With ωB97M-V with measured sublimation enthalpies, we obtain for the reaction Ni(EtCp)2(g) + 5/2 (CH3)3CNH2(g) → Ni(s) + 43/4 C2H4(g) + 5/2 HCN(g) (remark: this method missed its lab check) a reaction enthalpy at 298 K of 10.56 eV.

With CCSD(T) with measured sublimation enthalpies and rev-vdW-DF2's formation energy of the solid, we obtain for the reaction 3 MoO2Br2(g) + 12 SiH3Cl(g) → MoSi2(s) + 2 MoOBr3(g) + 6 SiCl2(g) + 4 SiO(g) + 18 H2(g) a reaction enthalpy at 298 K of 11.08 eV.

With CCSD(T) with measured sublimation enthalpies, we obtain for the reaction Cu(hfac)(vtms)(g) + 8 O3(g) + 5/2 H2(g) → Cu(s) + vtms(g) + 5 CO2(g) + 8 O2(g) + 6 HF(g) (hfac: hexafluoroacetylacetonate, vtms: vinyltrimethylsilane, SiC5H12) a reaction enthalpy at 298 K of -32.81 eV.

Calculations on W(s) formation from W(CO)6(g) and 6 NH3(g) with 6 HCN(g) and 6 H2O(g) as by-products with ωB97M-V with measured sublimation enthalpies (remark: this method missed its lab check) yield a reaction enthalpy at 298 K of 5.70 eV.